α-cristobalite SiO2(101) with 4.9 single silanols per nm², Zr atom (in C6H18N3O3Zr; bonded to 3 N, and to 2 O of the surface) of the adsorbed product of the step O-Zr(NMe2)3* + O3 → O-Zr(NMe2)2(NMeCH2-OOOH)* (earlier: Zr(NMe2)4 binds at O-H and loses NMe2 as HNMe2), coverage 0.61 per nm²; r2SCAN+rVV10 (remark: the product may have lower forms); minimum bond distance r_min(Zr–N): 2.04 Å; largest bond length d(Zr–N): 2.13 Å; distance from Zr to the nearest surface O atom: 2.00 Å; largest Zr(adsorbate)–O(surface) bond distance: 2.47 Å; height above the topmost non-hydrogen atom of the adsorbate-free surface: 1.3 Å
amorphous HfO2 surface at a coverage of 6.7 OH per nm², Zr atom (in C6H18N3Zr; bonded to 3 N, and to 3 O of the surface) of the adsorbed product of the step O-H* + Zr(NMe2)4 → O-Zr(NMe2)3* + HNMe2, adsorbate coverage of 0.84 per nm²; r2SCAN+rVV10 (remark: one small patch, and a learned potential made the glass; the product may have lower forms); minimum bond distance r_min(Zr–N): 2.06 Å; largest bond length d(Zr–N): 2.10 Å; distance from Zr to the nearest surface O atom: 2.16 Å; largest Zr(adsorbate)–O(surface) bond distance: 2.49 Å; height above the topmost non-hydrogen atom of the adsorbate-free surface: -0.4 Å
clean C54-TiSi2(001), Zr atom (in C9H17N2Zr; bonded to 2 N and 5 C, and to 2 Si and Ti of the surface) of reacted ZrCp(NMe2)3 (split into C9H17N2Zr (on Si and Ti) and C2H6N (on Ti)), adsorbate coverage of 0.64 per nm²; r2SCAN+rVV10 (remark: the thin slab distorts; the surface is metastable, as it has a lower form; other products may be lower); minimum bond distance r_min(Zr–N): 2.15 Å; largest bond length d(Zr–N): 2.34 Å; minimum bond distance r_min(Zr–C): 2.51 Å; largest bond length d(Zr–C): 2.67 Å; distance from Zr to the nearest surface Si atom: 2.82 Å; largest Zr(adsorbate)–Si(surface) bond distance: 2.87 Å